First-principles data

Calculations on ordered AlAs0.5Sb0.5 (P-4m2, tetragonal) with mBJ yield a directional harmonic mean hole mass ⟨1/mh*⟩⁻¹ of 0.258 mₑ.
With PBE, we obtain for Zr2HfO6 (P-3m1) a directional harmonic mean hole mass ⟨1/mh*⟩⁻¹ of 0.716 mₑ.